{"compound": "low-density amorphous structure of InGaZnO4 at 5.53 grams per cubic centimetre", "system": "O atom (neighbours Ga at 1.82 Å (which has 4 O), Zn at 1.95 Å (4 O), Ga at 1.96 Å (3 O); 3.04 Å from the defect) at an O vacancy (charge 0; the missing O was bonded to 1 In and 2 Ga; nearest metals Ga at 1.5 Å, In at 1.7 Å, Ga at 2.5 Å, Zn at 3.3 Å and In at 3.4 Å)", "method": "LAK with a full core hole on r²SCAN geometries", "remark": "such values missed their lab check; a learned potential made the glass", "shift of the onset of the O K-edge absorption (relative to the same atom without the defect) [eV]": -0.86, "shift of the centroid of the O K-edge absorption (relative to the same atom without the defect) [eV]": 0.36}